Simulation summary

We ran LDA on N substituting for C (6-fold site) in Sc4C3 [R-3m] (16.7% N) (remark: doubtful) and found that its total magnetic moment per cell is 0.320 Bohr magnetons and its highest spin magnetic moment among all atomic sites is 0.053 Bohr magnetons.